First-principles data

Ba2Fe2OSe2F2 in I4/mmm, (100) surface, 4.1 Å film by hybrid DFT (HSE06) -> net magnetization 0.89 Bohr magnetons per atom
Sc₈P₃S₄O in #166, point defect As(P), 1 in 6 by DFT (r2SCAN) -> substitutional energy 0.53 eV
Ti4AlN3 in P63/mmc by PBEsol+DMFT -> maximum long-time d-shell magnetic moment in the paramagnetic phase 0.089 μ_B, instantaneous d-shell moment (maximum over sites) 1.536 μ_B
Mn₃Al₁₀ in #194 by r2SCAN+rVV10 -> net magnetic moment of the simulation cell (spin only) 10.65 μ_B, largest single-site spin moment (m_max) 2.090 μ_B
SnGe₅Te₆ in #8, point defect Teᵢ×, 36-atom cell by HSEsol -> calculated widest DOS gap near the Fermi level EF 0.251 eV, calculated energy gap between occupied and unoccupied states 0.251 eV
MgCoB in #129, point defect V(Co)×, 24-atom cell by hybrid DFT (HSE06) -> D(E) averaged from about 0.4 eV below to about 0.4 eV above EF 0.207 states/eV per atom
BaCu6SeTe6 in P2, Bi substituting for Te (site 2 of 4), 1 in 12 by DFT (LDA) (remark: doubtful: it includes the strain energy of another functional's geometry) -> substitutional energy 0.85 eV
ZrFeCo₂ in #12 by DFT-PBEsol (remark: doubtful: it relaxed to a cell whose proportions differ from the given one's by over 8%) -> D(E) averaged from about 0.4 eV below to about 0.4 eV above EF 1.188 states/eV per atom, DOS spin polarization near EF -21.97 %, largest single-site spin moment (m_max) 1.994 μ_B